First-principles data

Compound	Symmetry	Functional	Modulus of rigidity (G) [GPa]	Young's modulus [GPa]
Zn5Ta17	P2/m	r2SCAN	55	150
ScOF	P42/m	r2SCAN+rVV10	62	162
Cu6Ni2Tb3CsSi6As2	P-4m2	r2SCAN	48	120
Cs9Rb10InN60	P1	r2SCAN+rVV10	8	20
La2Zn2O5	Pnma	r2SCAN+U	43	116
KLiTa4Te3	Cmcm	r2SCAN	19	50
Co4LaKGe2As2	P4/mmm	r2SCAN	36	89
ThNdCN	P4/nmm	r2SCAN	88	218